Simulation summary

compound, case, functional, zero-point energy [eV]
gaseous GeBr2⁺, "doublet, cation of: dibromogermylene", ωB97X-D3(BJ), 0.048